Computed values

periclase (magnesium oxide), vacancy–Ga defect pair (VO–GaMg), charge 0, spin 1/2, about C4v symmetry, nucleus: Mg with 5 O at 2.06 to 2.11 Å, 4.03 Å from the atom with the most spin by DD-PBE0 on HSE06 geometries => ²⁵Mg nuclear quadrupole coupling constant -0.02 MHz, N↑ − N↓ in the atom's Voronoi cell 0.185 electrons